First-principles data

tetragonal BaBr2F8 (barium tetrafluoridobromate(III)) (No. 82) / r²SCAN / computed minimum direct band gap: 3.91 eV
cubic Sr2MnZrO6 (No. 225) / r²SCAN+U / computed minimum direct band gap: 2.26 eV
tetragonal TlCl2 (No. 88) / r²SCAN+rVV10 / computed minimum direct band gap: 2.37 eV / computed electronic band gap Eg with SOC included: 2.26 eV
perovskite barium metastannate / r²SCAN / computed minimum direct band gap: 2.04 eV / computed electronic band gap Eg with SOC included: 1.57 eV [lab value: smallest direct gap 3.5 eV (single crystal, onset of direct absorption, approximate, ellipsometry), band gap 3.1 eV (perovskite)]
monoclinic Na(CH4ON2)Cl·H2O (No. 5) / r²SCAN+rVV10 / computed minimum direct band gap: 5.69 eV
monoclinic CuMg2InSe4 (No. 8) / r²SCAN+rVV10 / computed minimum direct band gap: 0.25 eV
Ba2SrF6 (Immm) / r²SCAN / computed minimum direct band gap: 7.40 eV
monoclinic NiAl2Cl8 (nickel(II) tetrachloroaluminate) (No. 15) / r²SCAN+U+rVV10 / computed minimum direct band gap: 3.29 eV